DFT results

tetragonal MnRh₅Se₈ (I4̄m2), neutral H interstitial (Hᵢ), supercell size: 28 atoms
functional: HSE06 hybrid DFT
remark: doubtful
net spin magnetic moment per cell: 5 Bohr magnetons
largest on-site spin moment: 4.188 Bohr magnetons

tetragonal Cs₂OsO₂Cl₄ (I4/mmm), S at the Cl position (S(Cl)), 25% S-doped
functional: DFT-LDA
net spin magnetic moment per cell: 1 Bohr magnetons
largest on-site spin moment: 0.336 Bohr magnetons

NiAl₂O₄ spinel, Ge at the Al position (Ge(Al)), 1-in-16 replacement
functional: r2SCAN meta-GGA
net spin magnetic moment per cell: 15 Bohr magnetons

tetragonal Cd₄MnS₅ (I4̄), Se at the S position (Se(S)) (next to 3 Cd and 1 Mn), 1-in-15 replacement
functional: DFT (PBEsol)
net spin magnetic moment per cell: 15 Bohr magnetons
largest on-site spin moment: 4.126 Bohr magnetons

orthorhombic Mg₃V₂O₈ (Cmce), Au at the vanadium position (Au(V)), 1-in-4 replacement
functional: PBEsol+U
remark: doubtful: the moment doesn't fit the electron count, so bands are partly filled on this k-mesh
net spin magnetic moment per cell: 1.499 Bohr magnetons
largest on-site spin moment: 0.381 Bohr magnetons

CuAsO4 (I-4), neutral Cu-on-As antisite, 24-atom cell
functional: DFT (PBEsol)
net spin magnetic moment per cell: 4 Bohr magnetons
largest on-site spin moment: 0.832 Bohr magnetons

orthorhombic GeS, Nb at the Ge position (Nb(Ge)), 1-in-16 replacement
functional: DFT-LDA
remark: doubtful: the moment doesn't fit the electron count, so bands are partly filled on this k-mesh
net spin magnetic moment per cell: 2.865 Bohr magnetons
largest on-site spin moment: 1.430 Bohr magnetons

SrCaCu2F8 (I-4), neutral Li interstitial, 24-atom cell
functional: r2SCAN meta-GGA
net spin magnetic moment per cell: 3 Bohr magnetons
largest on-site spin moment: 0.673 Bohr magnetons

ferroelectric LiNbO3 (R3c), Rh substituting for Nb, 1 in 8
functional: r2SCAN+rVV10
net spin magnetic moment per cell: 2 Bohr magnetons
largest on-site spin moment: 0.917 Bohr magnetons

chalcopyrite MgSiAs₂, Au at the Si position (Au(Si)), 10% Au-doped
functional: HLE17
remark: doubtful
net spin magnetic moment per cell: 2.996 Bohr magnetons
largest on-site spin moment: 0.311 Bohr magnetons

NaMoCl6 (R-3), neutral Na-on-Mo antisite, 32-atom cell
functional: HSE06 hybrid DFT
net spin magnetic moment per cell: 1 Bohr magnetons
largest on-site spin moment: 0.513 Bohr magnetons

orthorhombic NiSO₄ (Cmcm), neutral interstitial Ni (Niᵢ), supercell size: 36 atoms
functional: M06-2X
remark: not the ground state
net spin magnetic moment per cell: 12 Bohr magnetons
largest on-site spin moment: 1.817 Bohr magnetons

rhombohedral Ba₂LaRuO₆ (R3̄), Ca at the Ba position (Ca(Ba)), 1-in-6 replacement
functional: r2SCAN+rVV10
remark: not the ground state
net spin magnetic moment per cell: 9 Bohr magnetons
largest on-site spin moment: 1.805 Bohr magnetons

VOF2 (P21/c), Cl substituting for O, 1 in 8
functional: r2SCAN+D3(BJ)
net spin magnetic moment per cell: 9 Bohr magnetons
largest on-site spin moment: 1.451 Bohr magnetons

trigonal GeBi₄Se₇ (P3̄m1), Sn at the Bi position (Sn(Bi)) (site 2 of 2), 1-in-12 replacement
functional: Hartree-Fock
net spin magnetic moment per cell: 1 Bohr magnetons
largest on-site spin moment: 0.323 Bohr magnetons

InSbSe₃, Ti at the In position (Ti(In)) in a sheet, 1-in-4 replacement
functional: TPSS
remark: doubtful: the moment doesn't fit the electron count, so bands are partly filled on this k-mesh
net spin magnetic moment per cell: 0.778 Bohr magnetons
largest on-site spin moment: 0.579 Bohr magnetons

monoclinic SrMnF₅ (C2/c), O at the F position (O(F)) (site 1 of 3), 1-in-20 replacement
functional: HSE06 hybrid DFT
remark: not the ground state
net spin magnetic moment per cell: 15 Bohr magnetons
largest on-site spin moment: 3.444 Bohr magnetons

monoclinic Sc₂BiSbTe₆ (Cm), neutral interstitial Sc (Scᵢ), supercell size: 30 atoms
functional: SCAN+rVV10
remark: doubtful: the moment doesn't fit the electron count, so bands are partly filled on this k-mesh
net spin magnetic moment per cell: 2.555 Bohr magnetons
largest on-site spin moment: 0.291 Bohr magnetons

tetragonal RhCoNiAl₃ (P4mm), Pt at the Rh position (Pt(Rh)), 1-in-4 replacement
functional: SCAN+rVV10
remark: doubtful
net spin magnetic moment per cell: 3.572 Bohr magnetons

orthorhombic Cs₂Mn₃Te₄ (Ibam), neutral missing Cs atom (v(Cs)), supercell size: 36 atoms
functional: r2SCAN meta-GGA
remark: not the ground state
net spin magnetic moment per cell: 59 Bohr magnetons
largest on-site spin moment: 4.558 Bohr magnetons

BiCrO3 (Pnma), Sb substituting for Bi, 1 in 8
functional: SOGGA
remark: not the ground state
net spin magnetic moment per cell: 24 Bohr magnetons
largest on-site spin moment: 2.766 Bohr magnetons

PoSbBr (P3m1), Ta substituting for Po, 1 in 9
functional: DFT (PBEsol)
remark: doubtful: the moment doesn't fit the electron count, so bands are partly filled on this k-mesh
net spin magnetic moment per cell: 0.752 Bohr magnetons
largest on-site spin moment: 0.512 Bohr magnetons

rhombohedral La₂ZnCrO₆ (R3̄), neutral missing Cr atom (v(Cr)), supercell size: 40 atoms
functional: r2SCAN meta-GGA
net spin magnetic moment per cell: 2 Bohr magnetons
largest on-site spin moment: 0.807 Bohr magnetons

Cu2O (Pn-3m), Sb substituting for Cu, 1 in 16
functional: HSE06 hybrid DFT
remark: doubtful
net spin magnetic moment per cell: 2 Bohr magnetons